First-principles data

P substituting for one Si atom at a depth of 2.3 Å in Mo/Si-terminated tetragonal MoSi2(110) by rev-vdW-DF2 → height of P above the clean surface's top atoms -2.26 Å, displacement of P from the lattice site 0.03 Å, distance from P to the nearest Mo 2.43 Å, distance from P to the nearest Si 2.61 Å, Bader charge of P -0.67 e, largest displacement of a host atom 0.07 Å
adsorbed SiCl4 on clean anatase-TiO2(101), non-dissociative adsorption, θ = 0.86 nm⁻² by r2SCAN+rVV10 (remark: not checked against measurements; at best metastable, as a reacted form is lower in r2SCAN+rVV10) → adsorption energy (negative if bound) -0.66 eV
reaction Rh(acac)* → Rh* + acac* on Rh(111), acac: acetylacetonate by r2SCAN+rVV10//rev-vdW-DF2 (remark: this method puts whole depositions too far uphill; the slab's lower magnetic state isn't used) → reaction energy (each species adsorbed separately) 0.08 eV
bare Ru(0001) surface, reaction [C5H7O2]* + Ru(cymene)(chd) → [C5H7O2]Ru(cymene)* + chd (Ru(cymene)(chd) = (1,3-cyclohexadiene)(p-cymene)ruthenium) at a full inhibitor layer of acetylacetone (enol) (bound by Hacac → C5H7O2* + ½ H2; 2.5 per nm²), 1.57 nm² of surface per supercell by rev-vdW-DF2//r2SCAN+rVV10 (remark: not checked against measurements; other bonds change too) → reaction energy (from the separated reactants to the separated products) 2.27 eV
α-PbO2-like TiO2 with 2 Ti → B and 1 O vacancy per 12-formula-unit cell, lowest in energy of the arrangements tried, cell shape and volume relaxed, space group P1 by r2SCAN+rVV10 (remark: not checked against measurements; the α-PbO2-type cell's phonons weren't tested) → shortest lattice constant 4.626 Å, middle lattice constant 4.820 Å, longest lattice constant 5.446 Å, volume per formula unit 30.36 Å³, largest displacement from an ideal site 1.18 Å
aqueous hydrolysis of the Si-N bond of Si(NHSiH3)2(OH)-NHSiH3 (Si3N4 cluster model) assisted by F⁻, associative pathway, 3 additional explicit waters, etchant concentration 1 mol/L by ωB97M-V/C-PCM//B3LYP-D4 (remark: this method missed its lab check; the change with temperature is unreliable; ωB97M-V's Si-N barriers are far below those from measured etch rates) → log10 of the Eyring rate per bond in s⁻¹ (80 °C, 1 mol/L of etchant) -2.8
gaseous GaH3(SMe2), name: (dimethyl sulfide)trihydridogallium by B2GP-PLYP-D3(BJ)//ωB97X-D3(BJ) (remark: not checked against measurements; DFT may falsely share the charge between the ion's pieces) → adiabatic ionization energy (the cation is in loosely held pieces) 8.62 eV
elementary step Al(CH3)3Cl* + * → Al(CH3)2Cl* + CH3* on Al-terminated Al3Ta(110) by RPBE//rev-vdW-DF2 (remark: an earlier saddle may be higher) → activation barrier from the adsorbed reactant 0.33 eV
ZrO2 (polar orthorhombic Pca2₁) doped with B on 6.25% of the cation sublattice and charge-balanced by vacancies on 1.56% of O sites, 0 GPa, Zr30B2O63 quasirandom supercell, single configuration, single domain, 1-axis on the long axis, 3-axis on the polarization vector as defined from cubic fluorite by DFT (r2SCAN) (remark: not checked against measurements) → piezoelectric constant e33 -0.54 C/m², piezoelectric constant e31 -1.24 C/m², piezoelectric constant e32 -1.36 C/m², piezoelectric constant e15 -0.21 C/m², piezoelectric constant e24 0.64 C/m²
Si-doped rutile TiO2 (1 Si replacing Ti in 8 formula units), (110) layer lattice-matched to RuO2 by in-plane strain, P1 symmetry by HSE06 on r2SCAN+rVV10 geometries (remark: not checked against measurements; for one orientation of the dopants) → computed band gap 3.36 eV
wurtzite AlN co-doped with Li (16.7% of cation sites) and P (16.7% of cation sites), fully relaxed Al32Li8P8N48 supercell, one special quasi-random structure by r2SCAN+rVV10 → mean Bader charge of Al 2.50 e, mean Bader charge of Li 0.87 e, mean Bader charge of P 3.45 e, mean Bader charge of N -2.38 e
wurtzite ZnO [P63mc, #186], magnesium-for-zinc substitution (MgZn), chemical potentials referenced to the elemental phases by hybrid DFT (HSE06) (remark: not checked against measurements) → formation energy with Fermi level in mid gap -2.35 eV, most stable charge with Fermi level in mid gap 0.00 e, formation energy with Fermi level at valence band top (charge 0) -2.35 eV
the gas-phase reaction Zn(vinyl)Cl → ZnHCl + C2H2 by transition-state theory on r2SCAN-D4//PBE0-D3(BJ) (remark: not checked against measurements) → log10 of the high-pressure rate constant in s⁻¹ (200 °C) -13.9, log10 of the high-pressure rate constant in s⁻¹ (300 °C) -9.1, log10 of the high-pressure rate constant in s⁻¹ (400 °C) -5.7
amorphous Ta2O5 with 4.7×10¹⁴ OH/cm², reaction O-[C3H9Si]* + MoO2Cl2 → O-MoOCl2(O[C3H9Si])* at a full inhibitor layer of (dimethylamino)trimethylsilane (bound by SiMe3(NMe2) + H* → SiC3H9* + C2H7N; 3.9 per nm²), less one molecule per cell,, cell footprint 1.27 nm², gas pressure set to 10 Pa by transition-state theory on rev-vdW-DF2//r2SCAN+rVV10 (remark: not checked against measurements; one patch of a glass that a learned potential made; the product can fall back, so it assumes a further step that takes 1 s; the slab has a lower form; with estimated vibrations) → log10 of the net rate per site in s⁻¹, ignoring competing reactions (250 °C) -13.2, log10 of the net rate per site in s⁻¹, ignoring competing reactions (400 °C) -11.6, log10 of the net rate per site in s⁻¹, ignoring competing reactions (550 °C) -11.9
gallium zinc oxide (amorphous, 1 Ga per 5 Zn), O atom (bonded to 1 Ga and 2 Zn; 3.91 Å from the defect) at an O vacancy (charge 0; the missing O was bonded to 1 Ga and 2 Zn; nearest metals Ga at 1.6 Å, Zn at 1.6 Å, Zn at 1.7 Å, Zn at 3.2 Å and Ga at 3.3 Å) by DFT (r2SCAN) (remark: not checked against measurements; a learned potential made the glass; with the core hole its sign may differ) → initial-state O 1s binding-energy shift (relative to its element's mean in the defect-free film) 0.06 eV, initial-state O 1s binding-energy shift (relative to the same atom without the defect) 0.03 eV
a-In–Ga–Zn–O with cation ratio In:Ga:Zn = 1:1:2, Ga atom (bonded to 4 O at 1.82 to 1.88 Å), pristine structure from quench run 3 by HSE06 on r2SCAN geometries (remark: such values missed their lab check; a learned potential made the glass) → quadrupole coupling C_Q of ⁷¹Ga -9.2 MHz
ZB InP, beryllium-for-indium substitution (BeIn), q = -1, defect density 1×10²⁰ cm⁻³, RTA at 300 K, without phonon-carrier scattering by HSE06 (partly with r2SCAN force constants) + T-matrix and Boltzmann transport (remark: the same calculation in r2SCAN missed its lab check on dopants that give free carriers; the defect's scattering is probably a little low) → phonon frequency (below which 50% of the heat is carried) 1.3 THz, phonon mean free path (below which 50% of the heat is carried) 560 nm
In–N bond oxidation in In(OH)2(H2O)-NH2 (InN cluster model) by aqueous H2O2, reactants plus 3 explicit H2O, etchant conc. 1 M, multistep oxidative route by ωB97M-V/SMD//B3LYP-D4 (remark: this method missed its lab check; the change with temperature is unreliable; probably too high, as this functional overestimates saddles with a long O-O bond; the metal has fewer neighbors than in many solids, so may react far more easily than its film; the metal may hold too few waters; ωB97M-V's barriers on metals are below measured ones) → Gibbs energy barrier at 80 °C (largest rise from the reactants or any minimum reached first) 145.1 kJ/mol, log10 of the Eyring rate per bond in s⁻¹ (80 °C, 1 mol/L of etchant) -8.6
ZrO2 with the monoclinic P21/c structure, Dy acceptors on 6.25% of the cation sublattice, O-site vacancies (1.56%) providing charge compensation, fully relaxed Zr30Dy2O63 supercell, one special quasi-random structure by HSE06 on r2SCAN+rVV10 geometries (remark: not checked against measurements; 4f levels left out) → highest filled level relative to the polar Pca21 phase's (aligned at the anions) 0.02 eV, lowest empty level relative to the polar Pca21 phase's (aligned at the anions) 0.34 eV
gas-phase dissociative ionization e⁻ + C5F10O → i-C3F7⁺ + CF3CO + 2 e⁻, parent molecule: perfluoro(3-methyl-2-butanone) by ωB97M-V//ωB97X-D3(BJ) → thermochemical threshold energy at 0 K 13.23 eV
single Pt adatom on clean NiSi(010) (Pnma setting with b as the shortest axis) by r2SCAN+rVV10 (remark: this method missed its lab check on barriers; probably depends on the cell's size; the thin slab distorts; the surface is metastable, as it has a lower form) → hopping diffusion barrier in the easiest direction 0.784 eV, hopping diffusion barrier in the second easiest direction 2.439 eV
Rh2Si [Pnma, #62], vacancy on the rhodium sublattice (VRh) by PBEsol + transition-state theory with r2SCAN vibrations (remark: the same calculation in r2SCAN missed its lab check on diffusion in compounds) → log10 of the defect's own diffusion coefficient in cm²/s at 300 °C (along c) -15.9
gaseous pyrazole⁺, doublet, cation of: pyrazole by ωB97X-D3(BJ) → C-H bond length 1.081 Å, shortest C-C bond length 1.422 Å, longest C-C bond length 1.455 Å, shortest N-C bond length 1.295 Å, longest N-C bond length 1.305 Å, N-N distance 1.404 Å
wurtzite Al0.75Sc0.25N with Ca on 2.08% of the cation sites and Hf on 2.08% of the cation sites, stress-free, one quasi-random Al34Sc12HfCaN48 cell by hybrid DFT (HSE06) (remark: the same calculation in r2SCAN+rVV10 missed its lab check) → optical permittivity perpendicular to c 4.67, optical permittivity along c 4.86